Simulation summary

| Compound | Symmetry | System | experimental value | Functional | Remark | Result |
|---|---|---|---|---|---|---|
| SrNiAl2 intermetallic | Cmcm, no. 63 | - | - | MACE-MPA-0 (machine-learned potential) | - | mean atomic volume 21 A^3/atom |
| Bi3CuSiSe7 | P63, no. 173 | - | - | PBE0 | - | computed bandgap energy 2.6 eV |
| WMoS3Se | - | sheet, +2% uniaxial strain in its plane, at right angles to a shortest lattice vector, other dimensions held | - | HSE06 | - | lowest q = 0 optical phonon frequency ν_opt (minus sign if imaginary) 126.6 cm⁻¹ |
| W3CrO12 (tungsten chromium oxide) | Cm, no. 8 | - | - | PBEsol | doubtful | direction-averaged hole mass mh (harmonic mean) 1.674 m0 |
| HfFe2 intermetallic | Fd-3m, no. 227 | spins tetrahedral | HfFe2 (MgCu2 type, Fd-3m): saturation moment per atom = 0.973 μB | HSEsol | - | magnetization M 0.0 μB per atom |
| KOsOCl4 | C2/m | - | - | HSE06+D3(BJ) | doubtful: the k-mesh, or the interpolation on it, may be too coarse | magnetization M 0.1 μB per atom |
| NbB4 (niobium boride) | Immm, no. 71 | - | - | WC | - | N(E) within ~0.2 eV of EF 0.298 states/eV per atom |
| MgSnC2N4 | R-3m, no. 166 | - | - | PBEsol | - | lowest q = 0 optical phonon frequency ν_opt (minus sign if imaginary) 38.34 cm⁻¹; relative permittivity εr (electronic contribution, averaged over directions) 5.530; n_avg (long-wavelength limit, mean over directions) 2.352; extraordinary minus ordinary refractive index 0.763 |
| Ca3SeO6 | R-3, no. 148 | - | - | SCAN+rVV10 | - | mean atomic volume 12 A^3/atom |
| HgGa4As4Se | R3m, no. 160 | +1.2% uniaxial strain along [1-100] | - | PBEsol | - | mean atomic volume 24 A^3/atom |
| CuInSn6 | R-3 | -3.6% uniaxial strain along [1-100] | - | optB88-vdW | doubtful | N(E) within ~0.2 eV of EF 0.442 states/eV per atom; E_strained − E_unstrained 0.249 meV/atom |
| Ta7Co | Pm-3 | +1.5% biaxial strain in the (001) plane, other dimensions held | - | PET-OMAD-S (machine-learned potential) | - | E_strained − E_unstrained 10.63 meV/atom; mean in-plane normal stress in the tension-positive convention 6.486 GPa |
| Tl3WO3F3 | R3 | at 8 GPa | - | r2SCAN | - | computed bandgap energy 2.8 eV |
| Zr2MnPt9 intermetallic | P4/mmm, no. 123 | - | - | SevenNet-l3i5 (machine-learned potential) | - | Hill shear modulus 65.53 GPa; VRH-averaged elastic modulus E 178.2 GPa; elastic stiffness constant C11 287.7 GPa; elastic stiffness constant C12 182.6 GPa; elastic stiffness constant C13 173.3 GPa; elastic stiffness constant C33 273.0 GPa |
| MgAl2SiO6 | R-3, no. 148 | - | - | MACE-MPA-0 (machine-learned potential) | - | elastic stiffness constant C44 100.6 GPa; polycrystalline Poisson's ratio ν (Hill average) 0.230; longitudinal wave velocity of the polycrystalline aggregate 10.12 km/s; aggregate shear-wave velocity VS 5.993 km/s; Debye temperature from elastic constants 943.9 K |
| cadmium metaborate (CdB2O4) | I4/m, no. 87 | - | - | r2SCAN0 | - | computed bandgap energy 5.3 eV |